First-principles data

individual Co adatom at the Ni(111) B-step with triangular microfacets; transition-state theory on r2SCAN+rVV10 with RPBE's prefactor (remark: this method missed its lab check on barriers; the adatom is metastable, as it's lower once it enters or rearranges the surface; the prefactor is assumed, and may be tenfold off); push-out rate per path for descending the step at 25 °C: 1.2e+07 s⁻¹; push-out rate per path for descending the step at 100 °C: 1.4e+08 s⁻¹; push-out rate per path for descending the step at 250 °C: 2.3e+09 s⁻¹; push-out rate per path for descending the step at 400 °C: 1.1e+10 s⁻¹
a single Co adatom at an A step (with a square microfacet) of Re(0001); transition-state theory on PBEsol with r2SCAN+rVV10's prefactor (remark: the same calculation in r2SCAN+rVV10 missed its lab check on barriers; functionals disagree on its spin; the prefactor is assumed, and may be tenfold off); push-out rate per path for descending the step at 25 °C: 0.34 s⁻¹; push-out rate per path for descending the step at 100 °C: 140 s⁻¹; push-out rate per path for descending the step at 250 °C: 130000 s⁻¹; push-out rate per path for descending the step at 400 °C: 5.6e+06 s⁻¹
a single Fe adatom at an A step (with a square microfacet) of Co(0001); transition-state theory on RPBE (remark: the same calculation in r2SCAN+rVV10 missed its lab check on barriers; the prefactor is assumed, and may be tenfold off); push-out rate per path for descending the step at 25 °C: 390000 s⁻¹; push-out rate per path for descending the step at 100 °C: 9e+06 s⁻¹; push-out rate per path for descending the step at 250 °C: 3.2e+08 s⁻¹; push-out rate per path for descending the step at 400 °C: 2.3e+09 s⁻¹
Sn monomer at an A step (square microfacet) on Ti(0001); transition-state theory on PBEsol (remark: the same calculation in r2SCAN+rVV10 missed its lab check on barriers; the prefactor is assumed, and may be tenfold off; only a scale, as the barrier is under 3 kT); push-out rate per path for descending the step at 400 °C: 1.1e+11 s⁻¹